When Ba2PtAl [R3m, #160] is calculated with PBEsol, the lowest optical phonon at the zone centre (negative if imaginary) is 49.43 cm⁻¹. When Zn2PAt [I-42d] is calculated with PET-MAD-S 1.6 (machine-learned potential), the lowest optical phonon at the zone centre (negative if imaginary) is 45.31 cm⁻¹.